Simulation summary

formula; symmetry; theory; result
Rb2ReBr5Cl; I4mm; r²SCAN+rVV10; "magnitude of CQ(Re) 201 MHz; highest-frequency Re NQR line 60.3 MHz; chlorine electric field gradient (Vzz) 14.2 ×10²¹ V/m²; EFG asymmetry parameter η at the Cl site 0.01; magnitude of CQ(Cl) 28.1 MHz; highest-frequency Cl NQR line 14.1 MHz"
CaAgIn; P-62m; r2SCAN; "magnitude of CQ(In) 93.6 MHz; highest-frequency In NQR line 15.6 MHz"
Fr2TlBiCl6; P21/c; r²SCAN+rVV10; "magnitude of CQ(Bi) 7.93 MHz; highest-frequency Bi NQR line 1.28 MHz"
CaLaRh2Al; Imm2; r2SCAN; "magnitude of CQ(La) 43.5 MHz; highest-frequency La NQR line 9.32 MHz; rhodium electric field gradient (Vzz) -12.6 ×10²¹ V/m²; EFG asymmetry parameter η at the Rh site 0.55; aluminum electric field gradient (Vzz) 3.92 ×10²¹ V/m²; EFG asymmetry parameter η at the Al site 0.39"
Ca2Ag5Zn4; Immm; r2SCAN; "magnitude of CQ(Zn) 12.0 MHz; highest-frequency Zn NQR line 3.59 MHz"
Ba2PdPtAu6; C2/m; r2SCAN; "magnitude of CQ(Pd) 152 MHz; highest-frequency Pd NQR line 44.0 MHz"
C16H14CuIN2S3; P-1; r²SCAN+rVV10; "magnitude of CQ(I) 442 MHz; highest-frequency I NQR line 127 MHz"
Ti4VSi3; I4/mcm; r2SCAN; "magnitude of CQ(V) 4.34 MHz; highest-frequency V NQR line 0.931 MHz"
MnRuP; P21/c; r2SCAN; "magnitude of CQ(Ru) 26.7 MHz; highest-frequency Ru NQR line 7.38 MHz; phosphorus electric field gradient (Vzz) -2.25 ×10²¹ V/m²; EFG asymmetry parameter η at the P site 0.34"
Nb2Mn3Ga; C2; r2SCAN; "magnitude of CQ(Ga) 11.1 MHz; highest-frequency Ga NQR line 5.58 MHz"
C8H21NO4S; P-1; r²SCAN+rVV10; "magnitude of CQ(S) 8.85 MHz; highest-frequency S NQR line 4.44 MHz"
C3H7NS; P212121; r²SCAN+rVV10; "magnitude of CQ(S) 30.7 MHz; highest-frequency S NQR line 17.4 MHz"
Mg3In5Ga3; P-62m; r2SCAN; "magnitude of CQ(Ga) 21.4 MHz; highest-frequency Ga NQR line 11.3 MHz"
La2Rh5InB2; P4/mbm; r2SCAN; "magnitude of CQ(In) 199 MHz; highest-frequency In NQR line 33.2 MHz; boron electric field gradient (Vzz) 0.44 ×10²¹ V/m²; EFG asymmetry parameter η at the B site 0.97; magnitude of CQ(B) 0.430 MHz; highest-frequency B NQR line 0.247 MHz"
BaSrPd2Al4; Amm2; r2SCAN; "magnitude of CQ(Sr) 53.0 MHz; highest-frequency Sr NQR line 8.14 MHz"
RbCuF5; P4/mmm; r2SCAN; "magnitude of CQ(Cu) 33.3 MHz; highest-frequency Cu NQR line 16.7 MHz"